{"compound": "GaLi2PTe", "system": "film with its surfaces parallel to the (110) planes, about 10 Å thick (on the ordered crystal's own axes), with Ag for the outermost Li", "method": "DFT (r2SCAN)", "calculated band gap [eV]": 0.00}